{"compound": "orthorhombic NaPr4N2I7", "space_group": "Pna21, orthorhombic", "method": "r²SCAN+rVV10", "Pr 5d orbital occupancy per atom": 1.8, "DOS-weighted average of E − E_VBM over occupied Pr 5d states [eV]": -2.28, "N 2p orbital occupancy per atom": 4.0, "DOS-weighted average of E − E_VBM over occupied N 2p states [eV]": -1.23, "I 5p orbital occupancy per atom": 5.4, "DOS-weighted average of E − E_VBM over occupied I 5p states [eV]": -1.74}
{"compound": "monoclinic Rb2LuSi4O10F", "space_group": "P21/m, monoclinic", "method": "r²SCAN", "Rb 4p orbital occupancy per atom": 6.0, "DOS-weighted average of E − E_VBM over occupied Rb 4p states [eV]": -8.32, "Lu 5d orbital occupancy per atom": 1.1, "DOS-weighted average of E − E_VBM over occupied Lu 5d states [eV]": -2.72, "Lu 4f orbital occupancy per atom": 14, "DOS-weighted average of E − E_VBM over occupied Lu 4f states [eV]": -0.86}
{"compound": "tetragonal Sc2MgZr", "space_group": "P4mm, tetragonal", "method": "r²SCAN", "Sc 3d orbital occupancy per atom": 1.9, "band center ε_3d − EF of occupied Sc states [eV]": -0.86, "Zr 4d orbital occupancy per atom": 3.4, "band center ε_4d − EF of occupied Zr states [eV]": -1.03}
{"compound": "LiLa4CuO8", "space_group": "Cmmm", "method": "r²SCAN", "O 2p orbital occupancy per atom": 4.9, "DOS-weighted average of E − E_VBM over occupied O 2p states [eV]": -2.19}
{"compound": "monoclinic C12H16Br2CuN8", "space_group": "C2/c, monoclinic", "method": "r²SCAN+rVV10", "H 1s orbital occupancy per atom": 0.6, "DOS-weighted average of E − E_VBM over occupied H 1s states [eV]": -7.27, "Br 4p orbital occupancy per atom": 5.7, "DOS-weighted average of E − E_VBM over occupied Br 4p states [eV]": -1.02}
{"compound": "hexagonal VCrAlC", "space_group": "P63mc, hexagonal", "method": "r²SCAN", "C 2p orbital occupancy per atom": 3.2, "band center ε_2p − EF of occupied C states [eV]": -4.76}
{"compound": "monoclinic Zn2NiSeO6", "space_group": "C2/c, monoclinic", "method": "r²SCAN+U", "O 2p orbital occupancy per atom": 5.0, "DOS-weighted average of E − E_VBM over occupied O 2p states [eV]": -3.42}
{"compound": "triclinic Co(VO)2(PO4)2·4H2O", "space_group": "P-1, triclinic", "method": "r²SCAN+U", "P 3p orbital occupancy per atom": 1.0, "DOS-weighted average of E − E_VBM over occupied P 3p states [eV]": -6.43, "O 2p orbital occupancy per atom": 5.0, "DOS-weighted average of E − E_VBM over occupied O 2p states [eV]": -4.40}
{"compound": "orthorhombic Y3Ir2Ge2", "space_group": "Pbcm, orthorhombic", "method": "r²SCAN", "Y 4d orbital occupancy per atom": 2.0, "band center ε_4d − EF of occupied Y states [eV]": -2.58, "Ir 5d orbital occupancy per atom": 8.1, "band center ε_5d − EF of occupied Ir states [eV]": -3.02, "Ge 4s orbital occupancy per atom": 1.3, "band center ε_4s − EF of occupied Ge states [eV]": -9.35}
{"compound": "trigonal AgGa7Al3", "space_group": "P3m1, trigonal", "method": "r²SCAN", "Ag 4d orbital occupancy per atom": 9.7, "band center ε_4d − EF of occupied Ag states [eV]": -5.64, "Ga 4s orbital occupancy per atom": 1.2, "band center ε_4s − EF of occupied Ga states [eV]": -5.80, "Ga 4p orbital occupancy per atom": 2.0, "band center ε_4p − EF of occupied Ga states [eV]": -4.13}
{"compound": "cubic Rb2PaWO6", "space_group": "Fm-3m, cubic", "method": "r²SCAN", "W 5d orbital occupancy per atom": 3.3, "band center ε_5d − EF of occupied W states [eV]": -5.90, "O 2p orbital occupancy per atom": 4.8, "band center ε_2p − EF of occupied O states [eV]": -4.94}
{"compound": "triclinic C30H24Cl6N4O8Zn2", "space_group": "P-1, triclinic", "method": "r²SCAN+rVV10", "N 2p orbital occupancy per atom": 3.2, "DOS-weighted average of E − E_VBM over occupied N 2p states [eV]": -5.14, "H 1s orbital occupancy per atom": 0.7, "DOS-weighted average of E − E_VBM over occupied H 1s states [eV]": -6.31, "Zn 3d orbital occupancy per atom": 9.9, "DOS-weighted average of E − E_VBM over occupied Zn 3d states [eV]": -4.99}
{"compound": "TiMo2Sn", "space_group": "Ama2", "method": "r²SCAN", "Sn 5p orbital occupancy per atom": 2.9, "band center ε_5p − EF of occupied Sn states [eV]": -3.46}
{"compound": "cubic MoFeSi", "space_group": "F-43m, cubic", "method": "r²SCAN", "Mo 4d orbital occupancy per atom": 5.2, "band center ε_4d − EF of occupied Mo states [eV]": -2.58, "Fe 3d orbital occupancy per atom": 7.0, "band center ε_3d − EF of occupied Fe states [eV]": -1.82, "Si 3p orbital occupancy per atom": 3.0, "band center ε_3p − EF of occupied Si states [eV]": -3.28}
{"compound": "monoclinic Mg2PdZnGa", "space_group": "P21/m, monoclinic", "method": "r²SCAN", "Pd 4d orbital occupancy per atom": 9.5, "band center ε_4d − EF of occupied Pd states [eV]": -3.53, "Zn 3d orbital occupancy per atom": 10, "band center ε_3d − EF of occupied Zn states [eV]": -7.67, "Ga 4s orbital occupancy per atom": 1.4, "band center ε_4s − EF of occupied Ga states [eV]": -6.53}
{"compound": "tetragonal Sc2Ti2Sn2O", "space_group": "I4/mmm, tetragonal", "method": "r²SCAN", "Sn 5p orbital occupancy per atom": 3.3, "band center ε_5p − EF of occupied Sn states [eV]": -2.63, "O 2p orbital occupancy per atom": 4.9, "band center ε_2p − EF of occupied O states [eV]": -7.19}
{"compound": "orthorhombic CrFe4Ga", "space_group": "Imma, orthorhombic", "method": "r²SCAN", "Ga 4p orbital occupancy per atom": 2.8, "band center ε_4p − EF of occupied Ga states [eV]": -3.87}
{"compound": "L21 Ru2TiGe", "method": "r²SCAN", "Ru 4d orbital occupancy per atom": 7.5, "DOS-weighted average of E − E_VBM over occupied Ru 4d states [eV]": -3.38, "Ti 3d orbital occupancy per atom": 2.8, "DOS-weighted average of E − E_VBM over occupied Ti 3d states [eV]": -3.33, "Ge 4s orbital occupancy per atom": 1.3, "DOS-weighted average of E − E_VBM over occupied Ge 4s states [eV]": -10.63}
{"compound": "Nb4NiC2", "space_group": "Cmcm", "method": "r²SCAN", "Nb 4d orbital occupancy per atom": 4.1, "band center ε_4d − EF of occupied Nb states [eV]": -3.06, "Ni 3d orbital occupancy per atom": 8.7, "band center ε_3d − EF of occupied Ni states [eV]": -2.46, "C 2p orbital occupancy per atom": 3.2, "band center ε_2p − EF of occupied C states [eV]": -4.33}
{"compound": "fcc In", "method": "r²SCAN", "In 5s orbital occupancy per atom": 1.3, "band center ε_5s − EF of occupied In states [eV]": -4.49, "In 5p orbital occupancy per atom": 1.7, "band center ε_5p − EF of occupied In states [eV]": -3.68}
{"compound": "monoclinic Pd2Pt3Sb2", "space_group": "C2/m, monoclinic", "method": "r²SCAN", "Sb 5p orbital occupancy per atom": 3.1, "band center ε_5p − EF of occupied Sb states [eV]": -4.80}
{"compound": "tetragonal La2Ir3ZnSn4", "space_group": "P-4m2, tetragonal", "method": "r²SCAN", "Zn 3d orbital occupancy per atom": 9.9, "band center ε_3d − EF of occupied Zn states [eV]": -7.68, "Sn 5s orbital occupancy per atom": 1.4, "band center ε_5s − EF of occupied Sn states [eV]": -7.95, "Sn 5p orbital occupancy per atom": 2.8, "band center ε_5p − EF of occupied Sn states [eV]": -3.25}
{"compound": "monoclinic C8H4Br6", "space_group": "C2/c, monoclinic", "method": "r²SCAN+rVV10", "C 2p orbital occupancy per atom": 3.0, "H 1s orbital occupancy per atom": 0.7, "DOS-weighted average of E − E_VBM over occupied H 1s states [eV]": -5.40, "Br 4p orbital occupancy per atom": 5.0, "DOS-weighted average of E − E_VBM over occupied Br 4p states [eV]": -1.77}
{"compound": "MoCr3", "space_group": "Fm-3m", "method": "r²SCAN", "Mo 4d orbital occupancy per atom": 5.3, "band center ε_4d − EF of occupied Mo states [eV]": -2.81, "Cr 3d orbital occupancy per atom": 5.0, "band center ε_3d − EF of occupied Cr states [eV]": -2.45}